DFT results

## Al2Ge4O10(O2) (P-1), temperature: 300, grain: 20, mass of: Al, mass: 69.7
Boltzmann equation in r²SCAN+rVV10, with Al's mass set to 69.7 results
wave-like tunneling fraction of the lattice thermal conductivity at room temperature from the Boltzmann transport equation in r2SCAN with the mass of one element altered: 2.17 %
relative weight of four-phonon processes in the scattering of heat-conducting phonons at room temperature after changing the mass of one atomic species (r2SCAN Boltzmann transport): 7.9 %
phonon mean free path at 50% cumulative lattice thermal conductivity at room temperature (BTE, r2SCAN, one element's mass changed): 51.0 nm
lattice thermal conductivity along the a axis at room temperature from the Boltzmann transport equation in r2SCAN with the atomic mass of one element changed: 17.84 W m⁻¹ K⁻¹
κ_l,b (300 K, BTE, r2SCAN, mass substitution on one element): 18.21 W m⁻¹ K⁻¹
c-axis lattice thermal conductivity at room temperature from the Boltzmann transport equation in r2SCAN with the atomic mass of one element altered: 4.08 W m⁻¹ K⁻¹

## CsSbSe2 (P21/c), (010) surface
r²SCAN+rVV10 results
specific surface energy: 0.3 J/m²

## Cr2F5 (C2/c), (20-1) surface
r²SCAN+rVV10 results
specific surface energy: 0.9 J/m²

## Sr2Au3As (Fmmm)
r²SCAN+rVV10 results
frequency of the softest optical mode at the Brillouin-zone center: 27 cm⁻¹
maximum zone-center phonon frequency without the nonanalytic correction: 182 cm⁻¹

## Ga2SbS4 (P4/nnc)
G₀W₀@r²SCAN (with r²SCAN's spin-orbit coupling added) results
calculated minimum direct band gap (G0W0+SOC): 3.22 eV
calculated difference between the direct and fundamental band gaps (G0W0+SOC): 0.08 eV

## Na2NbF7 (C2/c)
r2SCAN results
cell volume per atom: 13 Å³ per atom

## (11-23)-oriented KZnAs surface (P63/mmc)
r²SCAN+rVV10 results
specific surface energy: 0.6 J/m²

## ZrSnO4 (Cmmm)
HSEsol results
calculated smallest direct band-gap energy E_g,dir: 4.00 eV
calculated density: 6.22 g cm⁻³
E_compound − E_competing phases: 48 meV/atom

## CuIn2AsTe2 (Cm)
HSE06 results
calculated smallest direct band-gap energy E_g,dir: 0.64 eV
calculated energy gap including spin-orbit interaction: 0.46 eV

## chalcopyrite GaAlN2
HSE06+D3 results
enthalpy of formation: -1.1 eV per atom

## MgZrO3 (R-3), temperature: 300, grain: 20
HSE06 results
lattice thermal conductivity along the most conductive direction at room temperature from the Boltzmann transport equation with HSE06: 8.78 W m⁻¹ K⁻¹
direction-averaged LTC in the isotopically pure limit at room temperature (phonon BTE at the HSE06 level): 8.75 W m⁻¹ K⁻¹
HSE06-BTE ratio of four-phonon to total scattering for heat-conducting modes at room temperature: 5.0 %
phonon mean free path at which the normalized cumulative κ_L reaches 0.5 (BTE with HSE06, T = 300 K): 57.5 nm
κ_L along a at room temperature (HSE06, BTE): 8.56 W m⁻¹ K⁻¹
HSE06 phonon thermal conductivity in the b direction at room temperature from Boltzmann transport theory: 8.56 W m⁻¹ K⁻¹

## Sc2IrIn (P4/mmm)
r2SCAN results
plasma energy ħω_p (r2SCAN): 4.15 eV
electrical resistivity of a square nanowire 8 nm wide at room temperature (r2SCAN): 33.5 μΩ cm
phonon-limited resistivity at 77 K from the Ziman formula (r2SCAN): 5.03 μΩ cm
Drude relaxation time at room temperature (r2SCAN): 10.2 fs
temperature coefficient of the phonon-limited resistivity at room temperature: 0.356 % per K
maximum-to-minimum directional resistivity ratio from the r²SCAN functional: 1.09